Calculated properties

| formula | system | functional | remark | integrated IR absorption intensity per cell, polarised along the surface normal [km/mol] |
|---|---|---|---|---|
| clean low-quartz SiO2(0001) terminated by siloxane bridges | band of the symmetric Si-C stretch of CH3 bonded to Si (mixed with the motion of the slab's own bonds; one mode per cell) at the reacting site after the step SiMe3(NMe2) → SiMe3* + NMe2*, 1.4 nm² cell | PBEsol | not checked against measurements; the product may have lower forms; less sure, as it couples to atoms that were held | 10 |